DFT results

amorphous SiO2 surface carrying 4.1 × 10¹⁴ OH/cm², loss peak (mostly the bend of OH bonded to Mo and Si) in the infrared difference spectrum (after less before, reacting groups only, field normal to the surface, 20 cm-1 line width) of the step O-H* + O-MoOCl3* → (O)2MoOCl2* + HCl (earlier: MoOCl4 binds at O-H and loses Cl as HCl), 1.5 nm² cell
functional: r²SCAN+rVV10
remark: not checked against measurements; one small patch, and a learned potential made the glass; the product may have lower forms
infrared intensity lost (per cell, as that of one line of the same height): 36 km/mol

otherwise H-covered Si(110), loss peak (mostly the Si-H stretch of SiH bonded to three Si; the lower in wavenumber of 2 such) in the infrared difference spectrum (after less before, reacting groups only, field normal to the surface, 20 cm-1 line width) of the step SiHCl3(g) → SiHCl2* + Cl* (at two bonded surface atoms (bare Si and bare Si)), 1.3 nm² cell
functional: r²SCAN+rVV10
remark: not checked against measurements; the product may have lower forms
infrared intensity lost (per cell, as that of one line of the same height): 11 km/mol